| formula | space group | method | spin splitting ΔEVB [meV] | k-linear spin-splitting coefficient of the valence band [eV Å] | spin splitting ΔCB [meV] | k-linear conduction-band spin-splitting coefficient [eV Å] |
|---|---|---|---|---|---|---|
| SnTe (tin monotelluride) | Pnma | r2SCAN + spin-orbit coupling | 0.00 | 0.00 | 0.00 | 0.00 |
| AsHO5Te | P2_1/c | r2SCAN + spin-orbit coupling | 0.00 | 0.00 | 0.00 | 0.00 |